First-principles data

Compound & Symmetry & System & Method & Remark & Result & experiment \\
\hline
SnGeSi2O8 & No. 2 & - & WC & doubtful: it includes the strain energy of another functional's geometry & ΔEf -2.1 eV per atom & - \\
SnBi & - & (001) film, about 10 Å thick, with Al for the outermost Sn & PBE & doubtful & N(E) within ~0.2 eV of EF 0.555 states/eV per atom & - \\
BaCuP & P63/mmc & - & PBE & - & cell volume per atom 24 Å^3/atom & - \\
Ge3C & P-6m2 & (11-20) surface, 5.4 Å film & PBEsol & - & work function 4.6 eV & - \\
B2 MnRh & - & (110) facet, film thickness 4.2 Å & LDA & - & total magnetic moment per atom 1.9 Bohr magnetons per atom & - \\
tungsten molybdenum telluride WMoTe4 & No. 31 & 2D slab, 4L & PBE & - & N(E) within ~0.2 eV of EF 0.255 states/eV per atom & - \\
TiSi & Fm-3m & (110) surface, 5.3 Å film & PBEsol & - & N(E) within ~0.2 eV of EF 0.815 states/eV per atom & - \\
sellaite (magnesium fluoride) & - & (100) facet, film thickness 4.7 Å & PBE & - & electron affinity 3.1 eV & - \\
TaNbTiVSe8 & P-1 & - & PBEsol & - & total magnetic moment per atom 0.2 Bohr magnetons per atom & - \\
hafnium tungsten nitride HfWN2 & No. 187 & - & PBEsol & - & B0 326 GPa & - \\
rock-salt barium selenide & No. 225 & (001) facet, film thickness 13.3 Å & PBE0@PBE & - & ionization energy 5.2 eV & BaSe (cubic, Fm-3m): ionisation energy 4.7 eV (298 K, photoelectric threshold) \\
potassium hexaiodorhenate & No. 225 & - & PBE & - & ΔEf -0.8 eV per atom & - \\
Ga3Te2Se & No. 12 & - & PET-MAD-S 1.6+D3(BJ) (machine-learned potential) & - & cell volume per atom 29 Å^3/atom & - \\
tin arsenide Sn4As3 & No. 166 & In_{Sn} (3-fold site), site fraction 1/16 & r2SCAN & doubtful: it includes the strain energy of another functional's geometry & energy of substitution -0.1 eV & - \\
C & R-3m & sheet, 3 layers & rev-vdW-DF2 & - & cleaving energy 0.4 J/m^2 & - \\
K2Sn2CTe & No. 156 & - & LDA & - & N(E) within ~0.2 eV of EF 0.754 states/eV per atom & - \\